Sr7PbCu8O16 (I4/mmm) by r²SCAN+U → magnetic moment 0.00 μB per atom